{"compound": "ReMoS4", "space_group": "No. 12", "system": "two-dimensional crystal, 1L", "method": "r2SCAN", "near-Fermi-level density of states (DOS, window half-width ≈ 0.2 eV) [states/eV per atom]": 0.484}
{"compound": "NiTeSe", "space_group": "No. 156", "system": "(11-20) surface plane, 9.2 Å thick film", "method": "r²SCAN+rVV10", "near-Fermi-level density of states (DOS, window half-width ≈ 0.2 eV) [states/eV per atom]": 0.442}
{"compound": "NiPtCoRu", "space_group": "No. 99", "system": "(110) surface plane, 7.4 Å thick film", "method": "PBEsol", "near-Fermi-level density of states (DOS, window half-width ≈ 0.2 eV) [states/eV per atom]": 1.509, "spin polarization P close to the Fermi level [%]": -5.03, "maximum spin magnetic moment on a single atom [μB]": 1.550}
{"compound": "TaSiC2", "space_group": "No. 186", "system": "(10-10) surface plane, 5.6 Å thick film", "method": "PBE", "near-Fermi-level density of states (DOS, window half-width ≈ 0.2 eV) [states/eV per atom]": 0.404}
{"compound": "NbTaCN", "space_group": "No. 166", "method": "PBEsol", "near-Fermi-level density of states (DOS, window half-width ≈ 0.2 eV) [states/eV per atom]": 0.287}
{"compound": "NbVN2", "space_group": "No. 156", "system": "(11-20) surface plane, 7.8 Å thick film", "method": "PBEsol", "near-Fermi-level density of states (DOS, window half-width ≈ 0.2 eV) [states/eV per atom]": 0.562}
{"compound": "NiRuSi2", "space_group": "No. 123", "system": "(110) surface plane, 4.1 Å thick film", "method": "AM05", "near-Fermi-level density of states (DOS, window half-width ≈ 0.2 eV) [states/eV per atom]": 0.443}
{"compound": "Ni2FeMn", "space_group": "No. 123", "method": "LDA", "near-Fermi-level density of states (DOS, window half-width ≈ 0.2 eV) [states/eV per atom]": 1.229, "Fermi-surface average of vF [10⁵ m/s]": 2.521, "spin polarization P close to the Fermi level [%]": -12.87, "maximum spin magnetic moment on a single atom [μB]": 2.827}
{"compound": "W3Mo2", "space_group": "C2/m", "system": "(100) surface, 13.0 Å film", "method": "PBEsol", "near-Fermi-level density of states (DOS, window half-width ≈ 0.2 eV) [states/eV per atom]": 0.743}
{"compound": "PtCoGeSi", "space_group": "No. 4", "system": "(100) surface plane, 14.4 Å thick film", "method": "PBE", "near-Fermi-level density of states (DOS, window half-width ≈ 0.2 eV) [states/eV per atom]": 0.567}
{"compound": "MnFeNi", "space_group": "P3m1", "method": "r2SCAN", "near-Fermi-level density of states (DOS, window half-width ≈ 0.2 eV) [states/eV per atom]": 1.198, "Fermi-surface average of vF [10⁵ m/s]": 2.916}
{"compound": "Co", "system": "(111)-oriented film, ≈8 Å thick, Co → Ru substitution at the outermost Co sites", "method": "PBE", "near-Fermi-level density of states (DOS, window half-width ≈ 0.2 eV) [states/eV per atom]": 1.675, "spin polarization P close to the Fermi level [%]": -12.52, "maximum spin magnetic moment on a single atom [μB]": 1.478}
{"compound": "CuPt", "space_group": "No. 166", "system": "(10-11) surface plane, 9.2 Å thick film", "method": "r2SCAN", "near-Fermi-level density of states (DOS, window half-width ≈ 0.2 eV) [states/eV per atom]": 0.676}
{"compound": "Pt2Mo-type Ni2V", "space_group": "No. 71", "system": "(001) surface plane, 11.3 Å thick film", "method": "revPBE", "near-Fermi-level density of states (DOS, window half-width ≈ 0.2 eV) [states/eV per atom]": 1.215}
{"compound": "CrTiSb2", "space_group": "No. 164", "system": "(11-20) surface plane, 6.1 Å thick film", "method": "PBEsol", "near-Fermi-level density of states (DOS, window half-width ≈ 0.2 eV) [states/eV per atom]": 0.646, "spin polarization P close to the Fermi level [%]": 11.52, "maximum spin magnetic moment on a single atom [μB]": 3.085}
{"compound": "Ti4CS", "space_group": "No. 119", "method": "PBEsol", "near-Fermi-level density of states (DOS, window half-width ≈ 0.2 eV) [states/eV per atom]": 0.567}
{"compound": "W2Ti", "space_group": "No. 69", "method": "PBEsol", "near-Fermi-level density of states (DOS, window half-width ≈ 0.2 eV) [states/eV per atom]": 0.976, "Fermi-surface average of vF [10⁵ m/s]": 4.629}
{"compound": "NbTaC2", "space_group": "No. 123", "method": "PBEsol", "near-Fermi-level density of states (DOS, window half-width ≈ 0.2 eV) [states/eV per atom]": 0.332, "Fermi-surface average of vF [10⁵ m/s]": 8.660}
{"compound": "Ni2Pt2Co", "space_group": "No. 44", "system": "(010) surface plane, 3.6 Å thick film", "method": "PBEsol", "near-Fermi-level density of states (DOS, window half-width ≈ 0.2 eV) [states/eV per atom]": 1.547, "spin polarization P close to the Fermi level [%]": -69.98, "maximum spin magnetic moment on a single atom [μB]": 2.105}
{"compound": "Ir2LaAs2", "space_group": "No. 129", "system": "(110) surface plane, 4.3 Å thick film", "method": "PBE", "near-Fermi-level density of states (DOS, window half-width ≈ 0.2 eV) [states/eV per atom]": 0.407}
{"compound": "TaWO4", "space_group": "Cmmm", "system": "(010) surface, 14.2 Å film", "method": "LDA", "near-Fermi-level density of states (DOS, window half-width ≈ 0.2 eV) [states/eV per atom]": 0.441}
{"compound": "petříčekite (CuSe2)", "system": "(001) surface plane, 9.5 Å thick film", "method": "r2SCAN", "near-Fermi-level density of states (DOS, window half-width ≈ 0.2 eV) [states/eV per atom]": 0.582}
{"compound": "body-centered tetragonal In", "system": "(001) surface plane, 13.6 Å thick film", "method": "r²SCAN+D3(BJ)", "near-Fermi-level density of states (DOS, window half-width ≈ 0.2 eV) [states/eV per atom]": 0.407}
{"compound": "AlGaNP", "space_group": "No. 160", "method": "r2SCAN", "near-Fermi-level density of states (DOS, window half-width ≈ 0.2 eV) [states/eV per atom]": 0.126}